Computed values

## AgPS3 in C2/m
r2SCAN, on the structure from r2SCAN+D4 results
r2SCAN electronic dielectric constant ε∞: 6.19